First-principles data

Q: What does HSE06 give for a Ti-for-Sc substitution in ScPt$_{2}$Si$_{2}$ [P4/nmm] (substitution level 1/8) (remark: doubtful: it includes the strain energy of another functional's geometry)?
A: The substitutional energy is 1.16 eV.

Task: estimate the r²SCAN result for a Lu-for-Sr substitution in Sr-åkermanite (Sr$_{2}$MgSi$_{2}$O$_{7}$) [P$\bar{4}$2$_{1}$m] (substitution level 1/8) (remark: doubtful).
Answer: substitutional energy 2.23 eV

Task: estimate the optB88-vdW result for a Ge-for-P substitution (site 1 of 2) in MgSb$_{2}$P$_{2}$O$_{10}$ [P1] (substitution level 1/6) (remark: doubtful: it includes the strain energy of another functional's geometry).
Answer: substitutional energy 3.00 eV

Q: What does r²SCAN give for a Sn-for-Si substitution in Ti$_{2}$Mn$_{2}$Ir$_{2}$GaSi [P$\bar{4}$m2] (substitution level 1/4) (remark: doubtful: it includes the strain energy of another functional's geometry)?
A: The substitutional energy is 1.53 eV.

Task: estimate the HSE06 result for S substituting for N (site 5 of 8) in Cr2TiNbN4 [P1] (1 in 16) (remark: doubtful: it includes the strain energy of another functional's geometry).
Answer: substitutional energy 3.26 eV

Q: What does r²SCAN give for a Ni-for-Rh substitution in LiScRhSb [F$\bar{4}$3m] (substitution level 1/8)?
A: The substitutional energy is 1.89 eV.

Task: estimate the HSE06 result for a F-for-S substitution (site 1 of 2) in BaSr$_{2}$S$_{3}$ [Immm] (substitution level 1/15).
Answer: substitutional energy -0.45 eV

Q: What does LDA give for a Mn-for-Nb substitution in Cr3Si-type Nb$_{3}$Si (substitution level 1/24) (remark: doubtful: it includes the strain energy of another functional's geometry)?
A: The substitutional energy is 0.12 eV.

Task: estimate the optB88-vdW result for a Hf-for-Zr substitution in Zr$_{2}$MoGe$_{2}$ [P4/mbm] (substitution level 1/12) (remark: doubtful: it includes the strain energy of another functional's geometry).
Answer: substitutional energy 0.20 eV

Task: estimate the GAM result for In substituting for Al in Zr3AlC2 MAX phase [P63/mmc] (1 in 6).
Answer: substitutional energy -0.32 eV

Q: What does r²SCAN give for a P-for-O substitution in antiperovskite Ba$_{3}$SnO [Pm$\bar{3}$m] (substitution level 1/8) (remark: doubtful)?
A: The substitutional energy is 4.56 eV.

Task: estimate the r²SCAN result for a S-for-N substitution (site 4 of 6) in ScGa$_{2}$Al$_{3}$N$_{6}$ [P3m1] (substitution level 1/18).
Answer: substitutional energy 2.77 eV